Calculated properties

At the HSE06 + transition-state theory with a kT/h prefactor level, host O atom near the interface of a-Al2O3 on a-InGaZnO4 (2.5 Å into the amorphous InGaZnO4 from interface 2, total charge +1, reaction: O-H → H on another O, sought towards the channel's middle) (remark: one path at one site in one model; not checked against measurements) shows a log10 of the reverse-reaction rate per second with zero-point vibrational energy correction, 125 °C of 7.3 and a log10 of the reverse-reaction rate per second with zero-point vibrational energy correction, 400 °C of 9.8.
According to HISS + transition-state theory with a kT/h prefactor, a Si DB (SiO2≡Si•) near the SiO2/strained Si0.75Ge0.25(110) interface (Si0.75Ge0.25 lattice-matched to Si) (1.4 Å into the amorphous SiO2 from interface 1, total charge +1, reaction: Si-H → bare Si + H in a nearby bond) (remark: one path at one site in one model; the same calculation in HSE06 missed its lab check) has a log10 of the reverse-reaction rate per second with zero-point vibrational energy correction, 125 °C of 6.3 and a log10 of the reverse-reaction rate per second with zero-point vibrational energy correction, 400 °C of 9.3.
According to HSE06 + transition-state theory with a kT/h prefactor, Si dangling-bond defect of the Si_2O≡Si type near the interface of Al2O3 on Si(001) (0.6 Å into the Si from interface 1, the upper (001) face of Si against Al2O3, total charge 0, reaction: Si• + NH3 → Si-NH2 + H) (remark: one path at one site in one model; the bonds that change differ from those named; the released atom ends up bonded, not free; not checked against measurements) has a log10 of the reverse-reaction rate per second with zero-point vibrational energy correction, 125 °C of 10.5 and a log10 of the reverse-reaction rate per second with zero-point vibrational energy correction, 400 °C of 11.7.
According to HISS + transition-state theory with a kT/h prefactor, a Si dangling bond (backed by three Si, a centre of the Pb family) near the interface of SiO2 on (001) silicon (model 2) (1.2 Å into the Si from interface 2, total charge 0, reaction: Si-H + H′2 → Si-H′ + HH′) (remark: one path at one site in one model; the same calculation in HSE06 missed its lab check) has a log10 of the reverse-reaction rate per second with zero-point vibrational energy correction, 125 °C of -20.8 and a log10 of the reverse-reaction rate per second with zero-point vibrational energy correction, 400 °C of -6.8.
At the HISS + transition-state theory with a kT/h prefactor level, an unbroken, regular Si-O bond in the vicinity of the a-SiO2-on-a-InGaZnO4 interface (model no. 2) (2.1 Å into the amorphous SiO2 from interface 1, total charge 0, reaction: Si-O + H2 → Si-H + H-O) (remark: one path at one site in one model; may include a change elsewhere in the stack; not checked against measurements) shows a log10 of the reverse-reaction rate per second with zero-point vibrational energy correction, 125 °C of 2.8 and a log10 of the reverse-reaction rate per second with zero-point vibrational energy correction, 400 °C of 7.1.
According to r²SCAN + transition-state theory with a kT/h prefactor, oxygen vacancy (V_O) close to the interface between amorphous HfO2 and amorphous InGa3Zn2O8 (2.6 Å into the amorphous InGa3Zn2O8 from interface 2, total charge +2, reaction: H in the O vacancy + H on a nearby anion → the vacancy + H2) (remark: one path at one site in one model; not checked against measurements) has a log10 of the reverse-reaction rate per second with zero-point vibrational energy correction, 125 °C of 10.5 and a log10 of the reverse-reaction rate per second with zero-point vibrational energy correction, 400 °C of 11.7.
At the HISS + transition-state theory with a kT/h prefactor level, an O vacancy near the interface of amorphous HfO2 on amorphous InGaZn4O7 (1.8 Å into the amorphous HfO2 from interface 1, total charge 0, reaction: the O vacancy + H2 → 2 H on its cations) (remark: one path at one site in one model; may include a change elsewhere in the stack; not checked against measurements) shows a log10 of the reverse-reaction rate per second with zero-point vibrational energy correction, 125 °C of -10.4 and a log10 of the reverse-reaction rate per second with zero-point vibrational energy correction, 400 °C of -0.7.
According to r²SCAN + transition-state theory with a kT/h prefactor, an interface-adjacent O vacancy for o-Hf0.5Zr0.5O2(100) on a-SiO2 (5.0 Å into the amorphous SiO2 from interface 1, total charge 0, reaction: Si-Si + H2O → Si-OH + H-Si) (remark: one path at one site in one model; may include a change elsewhere in the stack; the products have a lower arrangement; not checked against measurements) has a log10 of the reverse-reaction rate per second with zero-point vibrational energy correction, 125 °C of -19.4 and a log10 of the reverse-reaction rate per second with zero-point vibrational energy correction, 400 °C of -6.0.